First-principles data

PBE predicts that a V_N (q = 0) center in wurtzite InN (N-rich case, periodic cell with 36 atoms) has a defect formation energy of 1.28 eV.

HSE06@PBE predicts that a two-dimensional structure of monoclinic Mo2SSe3 (Cm) (1L nanosheet) has a computed Eg of 2.07 eV.

PBE+D3 predicts that the (001) surface of cubic copper sulfide CuS2 (Pa-3) (film thickness 8.6 Å) has a computed Eg of 0.00 eV. In the lab, bulk CuS2 (pyrite, Pa-3) shows a band gap of 0 eV (a metal, no gap).

r²SCAN predicts that the (0001) surface of hexagonal Sc-Al compound Sc3Al (P6_3/mmc) (film thickness 9.9 Å) has a density of electronic states g(E) within roughly 0.2 eV on either side of the Fermi level of 1.445 states/eV per atom.